First-principles data

[HSE06] MgO in Fm-3m, N on O's site, charge +2, spin 1/2, about C2v symmetry, nucleus: Mg with 5 O at 1.93 to 2.16 Å and 1 N at 1.98 Å, 1.98 Å from the atom with the most spin, mean of 2 alike (remark: this charge is never the stable one; the isotropic part lacks core polarization): principal ²⁵Mg hyperfine value (smallest in size) = 1.52 MHz, principal ²⁵Mg hyperfine value (middle in size) = 2.38 MHz, principal ²⁵Mg hyperfine value (largest in size) = 2.44 MHz